Simulation summary

[r2SCAN] Si3Ge:V (P-4m2, [V] = 7.5×10²⁰ cm⁻³, 6.25% of Ge sites), ordered alloy, periodic array of neutral dopants, at the undoped r2SCAN lattice, no spin-orbit coupling (remark: not checked against measurements): mean energy of the majority-spin V d level in the valence band (above the valence band edge) = -0.61 eV, bottom of the majority-spin V d level in the valence band (above the valence band edge) = -1.32 eV, top of the majority-spin V d level in the valence band (above the valence band edge) = -0.22 eV, filling of the majority-spin V d level in the valence band = 100 %, share on V of the majority-spin V d level in the valence band = 52 %